Computed values

## In2GaN2As in P3m1
MACE-MPA-0 (machine-learned potential) results
C44: 28.76 GPa
Voigt-Reuss-Hill Poisson ratio ν_VRH: 0.329
empirically estimated Vickers hardness: 5.097 GPa
speed of sound (longitudinal, polycrystalline): 4.661 km/s
polycrystalline shear wave velocity: 2.356 km/s
Debye temperature ΘD from the average sound velocity: 298.4 K

## HgCd3S2Te2 in P3m1
GGA-PBEsol results
C44: 11.57 GPa
Voigt-Reuss-Hill Poisson ratio ν_VRH: 0.369
speed of sound (longitudinal, polycrystalline): 3.330 km/s
polycrystalline shear wave velocity: 1.519 km/s
Debye temperature ΘD from the average sound velocity: 165.1 K

## AlInZn in P4/nmm
PET-OMAD-S (machine-learned potential) results
C44: 22.23 GPa
Voigt-Reuss-Hill Poisson ratio ν_VRH: 0.328
speed of sound (longitudinal, polycrystalline): 3.873 km/s
polycrystalline shear wave velocity: 1.958 km/s
Debye temperature ΘD from the average sound velocity: 245.1 K

## Li2RbP in R-3m
PET-MAD-S 1.6 (machine-learned potential) results
C44: 5.68 GPa
Voigt-Reuss-Hill Poisson ratio ν_VRH: 0.224

## IrGe2 in Fm-3m
HSE06 hybrid DFT results
C44: 22.79 GPa
Voigt-Reuss-Hill Poisson ratio ν_VRH: 0.436
speed of sound (longitudinal, polycrystalline): 4.180 km/s
polycrystalline shear wave velocity: 1.407 km/s
Debye temperature ΘD from the average sound velocity: 184.8 K

## AlZnY2 in P4/mmm
PET-OMAD-S (machine-learned potential) results
C44: 54.66 GPa
Voigt-Reuss-Hill Poisson ratio ν_VRH: 0.259
speed of sound (longitudinal, polycrystalline): 4.587 km/s
polycrystalline shear wave velocity: 2.617 km/s
Debye temperature ΘD from the average sound velocity: 307.8 K

## InGa5AlP7 in R3m
PET-OMat-S (machine-learned potential) results
C44: 40.04 GPa
Voigt-Reuss-Hill Poisson ratio ν_VRH: 0.246
empirically estimated Vickers hardness: 6.772 GPa
speed of sound (longitudinal, polycrystalline): 5.859 km/s
polycrystalline shear wave velocity: 3.400 km/s
Debye temperature ΘD from the average sound velocity: 403.2 K

## ZrHf2S4Se2 in P3m1
SevenNet-l3i5+D3(BJ) (machine-learned potential) results
C44: 15.09 GPa
Voigt-Reuss-Hill Poisson ratio ν_VRH: 0.249

## Sn4C3Ge in I-42m
GGA-PBEsol results
C44: 84.37 GPa
Voigt-Reuss-Hill Poisson ratio ν_VRH: 0.243
empirically estimated Vickers hardness: 9.667 GPa
speed of sound (longitudinal, polycrystalline): 5.375 km/s
polycrystalline shear wave velocity: 3.130 km/s
Debye temperature ΘD from the average sound velocity: 390.6 K

## Zn2Ni3In in R-3m
PET-OMat-S (machine-learned potential) results
C44: 32.01 GPa
Voigt-Reuss-Hill Poisson ratio ν_VRH: 0.371
speed of sound (longitudinal, polycrystalline): 4.239 km/s
polycrystalline shear wave velocity: 1.922 km/s
Debye temperature ΘD from the average sound velocity: 264.1 K

## Au3Y2Ca in P4/mmm
PET-MAD-S 1.6 (machine-learned potential) results
C44: 24.05 GPa
Voigt-Reuss-Hill Poisson ratio ν_VRH: 0.313
speed of sound (longitudinal, polycrystalline): 3.232 km/s
polycrystalline shear wave velocity: 1.687 km/s
Debye temperature ΘD from the average sound velocity: 196.1 K

## YTaAs in I4/mmm
PET-OMAD-S (machine-learned potential) results
C44: 64.50 GPa
Voigt-Reuss-Hill Poisson ratio ν_VRH: 0.305